We ran rev-vdW-DF2 on an interstitial B atom beneath the Rh(111) surface (energetically most favourable site 2.15–4.3 Å into the slab, at 1.8 B atoms per square nanometre) and found that its wavenumber ν̃ of the lowest of three localised boron vibrations in a static lattice is 625 cm⁻¹, its B local vibrational mode (LVM) frequency, middle of three, host frozen is 627 cm⁻¹ and its B vibrational frequency (highest of three modes, frozen lattice) is 640 cm⁻¹.
When subsurface interstitial B under the Al-terminated RuAl(100) surface (1.4 B atoms/nm², most stable site 2.15 to 4.3 Å deep) is calculated with rev-vdW-DF2, the wavenumber ν̃ of the lowest of three localised boron vibrations in a static lattice is 571 cm⁻¹, the B local vibrational mode (LVM) frequency, middle of three, host frozen is 572 cm⁻¹ and the B vibrational frequency (highest of three modes, frozen lattice) is 901 cm⁻¹.
We ran rev-vdW-DF2 on atomic B on the stepped Mo(321) surface (1.8 B atoms/nm², most stable site) and found that its wavenumber ν̃ of the lowest of three localised boron vibrations in a static lattice is 310 cm⁻¹, its B local vibrational mode (LVM) frequency, middle of three, host frozen is 363 cm⁻¹ and its B vibrational frequency (highest of three modes, frozen lattice) is 488 cm⁻¹.
When Co/Si-terminated CoSi(100) with B at the transition state for inward diffusion (θ_B = 1.3 atoms/nm², between the lowest energy minima in the depth ranges 0–2.15 Å and 2.15–4.3 Å) is calculated with rev-vdW-DF2 (remark: the saddle leads to a state with a displaced host atom), the vibrational wavenumber of B in the frozen host (lower of two modes normal to the path) is 577 cm⁻¹ and the B local vibrational mode (LVM) frequency, higher of two normal to the migration path, host frozen is 669 cm⁻¹.
We ran rev-vdW-DF2 on an interstitial B atom beneath the Al(111) surface (most stable subsurface site within 2.15 Å of the surface, 2.0 B per nm²) and found that its wavenumber ν̃ of the lowest of three localised boron vibrations in a static lattice is 486 cm⁻¹, its B local vibrational mode (LVM) frequency, middle of three, host frozen is 504 cm⁻¹ and its B vibrational frequency (highest of three modes, frozen lattice) is 510 cm⁻¹.
We ran rev-vdW-DF2 on atomic B on the Si-terminated C54-TiSi2(111) surface (axes a < b < c, 1.5 B atoms/nm², most stable site) (remark: the clean surface is partly reconstructed) and found that its wavenumber ν̃ of the lowest of three localised boron vibrations in a static lattice is 360 cm⁻¹, its B local vibrational mode (LVM) frequency, middle of three, host frozen is 567 cm⁻¹ and its B vibrational frequency (highest of three modes, frozen lattice) is 752 cm⁻¹.
We ran rev-vdW-DF2 on subsurface interstitial B under the Ru/Si-terminated CsCl-type RuSi(110) surface (most stable subsurface site within 2.15 Å of the surface, 1.4 B per nm²) (remark: a host atom moved far off its site) and found that its wavenumber ν̃ of the lowest of three localised boron vibrations in a static lattice is 210 cm⁻¹, its B local vibrational mode (LVM) frequency, middle of three, host frozen is 445 cm⁻¹ and its B vibrational frequency (highest of three modes, frozen lattice) is 684 cm⁻¹.
When B_ad on the (110) face of Ta (boron in the energetically favored site, area density 1.6 nm⁻²) is calculated with rev-vdW-DF2, the wavenumber ν̃ of the lowest of three localised boron vibrations in a static lattice is 350 cm⁻¹, the B local vibrational mode (LVM) frequency, middle of three, host frozen is 400 cm⁻¹ and the B vibrational frequency (highest of three modes, frozen lattice) is 717 cm⁻¹.